Hf2LaLiN4 (Cmcm, No. 63) / r²SCAN / electron density of states mass 0.44 m_e / effective density of conduction states at 300 K 7.2e+18 per cm³ / distance to the next conduction band 0.72 eV / hole mass 1.0 m_e / hole density of states mass 1.7 m_e / effective density of valence states at 300 K 5.4e+19 per cm³
Ga3CuLa4 (P4/mmm, No. 123) / r²SCAN / permittivity at 633 nm (ε1) -3.8 / permittivity at 633 nm (ε2) 25
Zn5AgZr6 (Immm, No. 71) / r²SCAN / nearest neighbours (Zr–Zn) 2.87 Å / nearest neighbours (Zr–Ag) 2.92 Å
AmFr2F8 (I4/mmm, No. 139) / r²SCAN / calculated least direct gap 1.31 eV / calculated band gap with spin-orbit coupling 1.22 eV
YMgInCl6 (P-31c) / r2SCAN+rVV10 / distance to the next valence band 0.45 eV
Ag2Pd3Ca4 (C2/m, No. 12) / r²SCAN / field gradient Vzz (Ag) 4.46 ×10²¹ V/m² / field gradient's asymmetry (Ag) 0.22
Y2Ru2Zn (C2/c) / r²SCAN / volume 20 Å³ per atom
TlK2AsBr6 (R3, No. 146) / r2SCAN+rVV10 / energy above hull 46 meV/atom / cohesive energy 2.75 eV/atom / density 3.98 g/cm³ / formation energy with spin-orbit coupling -1.121 eV/atom
In4Ag8Ca (I4/mmm, No. 139) / r²SCAN / field gradient Vzz (In) -4.70 ×10²¹ V/m² / field gradient's asymmetry (In) 0.49 / quadrupole coupling size (In) 87.7 MHz / highest NQR line (In) 14.3 MHz
Li7VAs4 (C2/c) / r²SCAN / mean Bader charge (Li) 0.86 e / mean Bader charge (V) 1.24 e / mean Bader charge (As) -1.82 e
PtRbCsSe2 (Imm2, No. 44) / r2SCAN+rVV10 shifted to the HSE06 gap / refractive index at 589 nm (along a) 2.95 / refractive index at 589 nm (along b) 2.53 / refractive index at 589 nm (along c) 2.14
TaCuFr2S4 (Fddd, No. 70) / r2SCAN+rVV10 / electrons per atom (filled shells, Cu 3d) 9.6 / band centre from the valence band top (filled shells, Cu 3d) -1.87 eV / electrons per atom (filled shells, Ta 5d) 3.8 / electrons per atom (filled shells, S 3p) 4.8 / band centre from the valence band top (filled shells, S 3p) -2.59 eV
Ni3Rb2S4 (P63/mmc, No. 194) / r²SCAN / field gradient Vzz (Rb) 1.20 ×10²¹ V/m² / field gradient's asymmetry (Rb) 0.00 / quadrupole coupling size (Rb) 3.87 MHz / highest NQR line (Rb) 1.94 MHz / field gradient Vzz (Ni) -11.6 ×10²¹ V/m² / field gradient's asymmetry (Ni) 0.48
RuTiO4 (Cmmm, No. 65) / HSE06 / calculated band gap 1.4 eV
C15H11BrO2S (P-1) / r2SCAN+rVV10 / bulk over shear modulus 2.95 / longitudinal sound speed 3.20 km/s / transverse sound speed 1.55 km/s / mean sound speed 1.74 km/s / Debye temperature 237 K / minimum lattice thermal conductivity 0.73 W/(m K)
NiS2O8 (R3, No. 146) / r2SCAN+U / mean Bader basin volume (Ni) 8.6 Å³ / mean Bader basin volume (S) 3.6 Å³ / mean Bader basin volume (O) 16.2 Å³